Calculations on a Cl atom (in Cl5Si2; bonded to Si; Cl-Si 2.08 Å) of reacted Si2Cl6 (split into Cl5Si2 (on Cu) and Cl (on Cu)) on bare Cu(100) (coverage 0.99 per nm²) with r2SCAN ΔSCF on r2SCAN+rVV10 geometries (remark: its lab check passed, but had no case like this; other products may be lower) yield a core-level Cl 2p3/2 binding energy (from the Fermi level, calibrated to one measured line) of 199.83 eV.
With HSE06 ΔSCF on r2SCAN+rVV10 geometries, we obtain for a Cl atom (bonded to Ti, and to 2 Hf of the surface) of intact adsorbed TiCl4 on amorphous HfO2 surface at a coverage of 6.7 F atoms per nm² (coverage 0.84 per nm²) (remark: its lab check passed, but had no case like this; one small patch, and a learned potential made the glass; the surface is metastable, as it has a lower form; a bond of the surface opens) a core-level Cl 2p3/2 binding energy (from the vacuum level of the adsorbate-free surface, calibrated to one measured line) of 204.72 eV.
With PBEsol ΔSCF on r2SCAN+rVV10 geometries, we obtain for a Cl atom (bonded to Ge, and to Ir of the surface) of intact adsorbed GeCl4 on Ir(111) with a quarter monolayer of O adsorbed at fcc hollows in a (2×2) pattern (coverage 0.98 per nm²) (remark: its lab check passed, but had no case like this; at best metastable, as a reacted form is lower) a core-level Cl 2p3/2 binding energy (from the Fermi level, calibrated to one measured line) of 198.34 eV.